Computed values

1. tetragonal Zr$_{4}$CoPt [No. 97], (100) slab, film 13.0 angstroms in thickness: SOGGA density of states within about 0.2 eV of the Fermi energy 1.276 states/eV per atom